compound	space group	system	functional	volume [Å³/atom]
Mg2Ta2O5	P-1	no spin	DFT (r2SCAN)	11.3
monoclinic YMnTe3	No. 11	-	r2SCAN+rVV10	27.7